First-principles data

According to HSE06 on r2SCAN+rVV10 geometries, La in place of Hf paired with a vacancy of O at the 180° domain wall on (100) in polar orthorhombic (Pca21) Hf0.5Zr0.5O2 (with the tetragonal pattern reversed and the polar layers in register, cations ordered in planes that alternate along c, charge +1, defect at (0, 0, 0) and (-0.25, -0.25, 0.25) of the non-polar parent's cell, 3-fold O site, one defect per 51 Å² of wall, wall moving with oxygen crossing the cation plane) (remark: not checked against measurements) has a barrier for the same area of wall without the defect of 0.106 eV.
According to PBEsol on r2SCAN+rVV10 geometries, substitutional Ge on the Al site at the 180° domain wall lying in the (10-10) plane of wurtzite AlN (the zigzag inversion boundary IDB*, charge +1, one defect per 93 Å² of wall, wall moving held flat) (remark: not checked against measurements) has a barrier for the same area of wall without the defect of 2.868 eV.
At the r2SCAN+rVV10 level, an O vacancy at the 180° domain boundary on the (100) plane in polar Pca2₁ Hf0.5Zr0.5O2 (with the tetragonal pattern reversed and the polar layers in register, cations ordered in planes that alternate along c, charge 0, defect at (0.25, 0.75, 0.25) of the non-polar parent's cell, 3-fold O site, one defect per 51 Å² of wall, wall moving with oxygen crossing the cation plane) (remark: not checked against measurements) shows a barrier for the same area of wall without the defect of 0.112 eV.
According to r2SCAN on r2SCAN+rVV10 geometries, substitutional Li on the Zn site at the 180° domain wall lying in the (10-10) plane of wurtzite ZnO (the zigzag inversion boundary IDB*, charge -1, one defect per 101 Å² of wall, wall moving held flat) (remark: not checked against measurements) has a barrier for the same area of wall without the defect of 1.477 eV.
At the r2SCAN on r2SCAN+rVV10 geometries level, a 180° domain wall on (10-10) in wurtzite-type ZnO containing an O vacancy (the zigzag inversion boundary IDB*, charge +2, one defect per 101 Å² of wall, wall moving held flat) (remark: not checked against measurements) shows a barrier for the same area of wall without the defect of 1.477 eV.
According to r2SCAN+rVV10, F in place of O at the 180° domain wall on (100) in tetragonal PbTiO3 (with a and b clamped to SrTiO3, charge +1, defect at (0.5, 0, 0.5) of the non-polar parent's cell, one defect per 65 Å² of wall, wall moving held flat) (remark: not checked against measurements) has a barrier for the same area of wall without the defect of 0.317 eV.
According to r2SCAN on r2SCAN+rVV10 geometries, an Y_Hf + V_O complex at the (100)-plane 180° domain wall in Pca2₁ orthorhombic HfO2 (with the tetragonal pattern reversed and the polar layers in register, charge +1, defect at (0, 0, 0) and (0.25, -0.25, -0.25) of the non-polar parent's cell, 3-fold O site, one defect per 51 Å² of wall, wall moving with oxygen crossing the cation plane) (remark: not checked against measurements) has a barrier for the same area of wall without the defect of 0.090 eV.
At the PBEsol on r2SCAN+rVV10 geometries level, substitutional Al on the Zn site at the 180° domain wall lying in the (10-10) plane of wurtzite ZnO (the zigzag inversion boundary IDB*, charge +1, one defect per 201 Å² of wall, wall moving held flat) (remark: not checked against measurements) shows a barrier for the same area of wall without the defect of 2.845 eV.
At the r2SCAN+rVV10 level, a substitutional Nb atom occupying the Li site at the (11-20) wall between 180° domains in R3c LiNbO3 (the Y wall, charge +4, defect at (0.25, 0.25, 0.25) of the non-polar parent's rhombohedral cell, one defect per 82 Å² of wall) (remark: not checked against measurements) shows a barrier for the same area of wall without the defect of 0.212 eV.
At the LDA on r2SCAN+rVV10 geometries level, Si in place of Hf at the 180° domain wall on (010) in polar orthorhombic (Pca21) Hf0.5Zr0.5O2 (with the tetragonal pattern kept and the polar layers in register, cations ordered in planes that alternate along c, at -2% biaxial strain across the polar axis, charge 0, defect at (0, 0, 0) of the non-polar parent's cell, one defect per 53 Å² of wall, wall moving with oxygen staying in its cation tetrahedron) (remark: not checked against measurements) shows a barrier for the same area of wall without the defect of 0.204 eV.
At the r2SCAN+rVV10 level, an Al_Hf + V_O complex at the (110)-plane 180° domain wall in Pca2₁ orthorhombic Hf0.5Zr0.5O2 (with the tetragonal pattern reversed and the polar layers in register, cations ordered in planes that alternate along c, charge +1, defect at (0, 0, 0) and (0.25, -0.25, -0.25) of the non-polar parent's cell, 3-fold O site, one defect per 74 Å² of wall, wall moving with oxygen crossing the cation plane) (remark: not checked against measurements; depends on the cell's width) shows a barrier for the same area of wall without the defect of 0.245 eV.
At the r2SCAN on r2SCAN+rVV10 geometries level, a 180° domain wall on (10-10) in wurtzite-type AlN containing a N vacancy (the zigzag inversion boundary IDB*, charge +1, one defect per 93 Å² of wall, wall moving held flat) (remark: not checked against measurements) shows a barrier for the same area of wall without the defect of 3.110 eV.
At the r2SCAN on r2SCAN+rVV10 geometries level, an Al_Hf + V_O complex at the (100)-plane 180° domain wall in Pca2₁ orthorhombic HfO2 (with the tetragonal pattern reversed and the polar layers in register, charge +1, defect at (0, 0, 0) and (0.25, -0.25, -0.25) of the non-polar parent's cell, 3-fold O site, one defect per 51 Å² of wall, wall moving with oxygen crossing the cation plane) (remark: not checked against measurements) shows a barrier for the same area of wall without the defect of 0.090 eV.
According to r2SCAN on r2SCAN+rVV10 geometries, Ge in place of Zr at the 180° domain wall on (010) in polar orthorhombic (Pca21) ZrO2 (with the tetragonal pattern kept and the polar layers in register, charge 0, defect at (0, 0, 0) of the non-polar parent's cell, one defect per 54 Å² of wall, wall moving with oxygen staying in its cation tetrahedron) (remark: not checked against measurements) has a barrier for the same area of wall without the defect of 0.056 eV.
According to PBEsol on r2SCAN+rVV10 geometries, an Sc_Hf + V_O complex at the (010)-plane 180° domain wall in Pca2₁ orthorhombic Hf0.5Zr0.5O2 (with the tetragonal pattern reversed and the polar layers in register, which is locally Pbca, cations ordered in planes that alternate along c, charge +1, defect at (0, 0, 0) and (0.25, -0.25, 0.25) of the non-polar parent's cell, 3-fold O site, one defect per 53 Å² of wall, wall moving with oxygen crossing the cation plane) (remark: not checked against measurements) has a barrier for the same area of wall without the defect of 0.729 eV.
At the r2SCAN on r2SCAN+rVV10 geometries level, W in place of Hf at the 180° domain wall on (010) in polar orthorhombic (Pca21) Hf0.5Zr0.5O2 (with the tetragonal pattern reversed and the polar layers in register, which is locally Pbca, cations ordered in planes that alternate along c, charge +2, defect at (0, 0, 0) of the non-polar parent's cell, one defect per 53 Å² of wall, wall moving with oxygen crossing the cation plane) (remark: not checked against measurements) shows a barrier for the same area of wall without the defect of 0.774 eV.
According to PBEsol on r2SCAN+rVV10 geometries, Y in place of Hf paired with a vacancy of O at the head-to-tail 90° domain wall on (011) in polar orthorhombic (Pca21) Hf0.5Zr0.5O2 (a twin that exchanges b and c, by the operation (a,c,b), cations ordered in planes that alternate along a, charge +1, defect at (0, 0, 0) and (0.25, -0.25, -0.25) of the non-polar parent's cell, 3-fold O site, one defect per 75 Å² of wall, wall moving with oxygen staying in its cation tetrahedron) (remark: not checked against measurements) has a barrier for the same area of wall without the defect of 0.068 eV.
According to r2SCAN+rVV10, substitutional Be on the Al site at the 180° domain wall lying in the (10-10) plane of wurtzite AlN (the zigzag inversion boundary IDB*, charge -1, one defect per 93 Å² of wall, wall moving held flat) (remark: not checked against measurements) has a barrier for the same area of wall without the defect of 3.109 eV.
According to PBEsol on r2SCAN+rVV10 geometries, substitutional Si on the Al site at the 180° domain wall lying in the (11-20) plane of wurtzite AlN (the armchair inversion boundary, charge +1, one defect per 107 Å² of wall, wall moving held flat) (remark: not checked against measurements) has a barrier for the same area of wall without the defect of 1.873 eV.
At the LDA on r2SCAN+rVV10 geometries level, the Ce_Hf defect at the head-to-tail 90° (011) domain wall in Pca21 HfO2 (a twin that exchanges b and c, by the operation (a,c,b), charge 0, defect at (0, 0, 0) of the non-polar parent's cell, one defect per 74 Å² of wall, wall moving with oxygen staying in its cation tetrahedron) (remark: not checked against measurements) shows a barrier for the same area of wall without the defect of 0.088 eV.
According to r2SCAN on r2SCAN+rVV10 geometries, O-bound H⁺ at the 180° DW on (100) in o-Hf0.5Zr0.5O2 (Pca2_1) (with the tetragonal pattern kept and the polar layers in register, cations ordered in planes that alternate along c, charge +1, defect at (0.25, 0.25, 0.25) of the non-polar parent's cell, 4-fold O site, one defect per 51 Å² of wall, wall moving with oxygen staying in its cation tetrahedron) (remark: not checked against measurements; depends on the cell's width) has a barrier for the same area of wall without the defect of 0.292 eV.
At the LDA on r2SCAN+rVV10 geometries level, substitutional ytterbium at the Hf site in the 180° polarization domain wall lying on (010) in Pca2_1 Hf0.5Zr0.5O2 (with the tetragonal pattern reversed and the polar layers in register, which is locally Pbca, cations ordered in planes that alternate along c, charge -1, defect at (0, 0, 0) of the non-polar parent's cell, one defect per 53 Å² of wall, wall moving with oxygen crossing the cation plane) (remark: not checked against measurements) shows a barrier for the same area of wall without the defect of 0.766 eV.
At the LDA on r2SCAN+rVV10 geometries level, substitutional C on the N site at the 180° domain wall lying in the (21-30) plane of wurtzite AlN (an IDB* with a kink every 2½ cells, whose step moves those kinks, charge -1, one defect per 82 Å² of wall) (remark: not checked against measurements) shows a barrier for the same area of wall without the defect of 0.976 eV.
According to LDA on r2SCAN+rVV10 geometries, an Sc_Ga–V_N pair at the 180° domain wall lying in the (10-10) plane of wurtzite GaN (the zigzag inversion boundary IDB*, charge +1, defect at (0.333, 0.667, 0) and (0.333, 0.667, -0.5) of the non-polar parent's cell, one defect per 99 Å² of wall, wall moving held flat) (remark: not checked against measurements) has a barrier for the same area of wall without the defect of 3.459 eV.